First-principles data

Crystal & Space group & Case & Functional & net Bader charge on O in the ground state [e] & Δq$_{Bader}$(O) relative to the pristine bulk [e] \\
\hline
alpha-quartz SiO2 & P3221 & As on Si's site, charge +1, atom: O with 1 As at 1.68 Å and 1 Si at 1.68 Å, 1.7 Å from the defect & r²SCAN & -1.32 & 0.30 \\
monoclinic HfO$_2$ & P2$_1$/c & Pb replacing Hf (Pb$_{Hf}$), charge 0, atom: O with 3 Hf at 2.17 to 2.23 Å and 1 Pb at 2.18 Å, 2.2 Å from the defect & r²SCAN & -1.27 & 0.08 \\